{"compound": "SiMe4 adsorbed on bare Pt(111)", "system": "coverage 0.94 per nm², intact", "method": "r2SCAN+rVV10", "surface deformation energy [eV]": 0.00, "adsorbate distortion energy [eV]": 0.03, "interaction energy between the deformed adsorbate and the deformed surface [eV]": -0.70, "E_ads,nl (nonlocal dispersion part of the adsorption energy) [eV]": -0.45}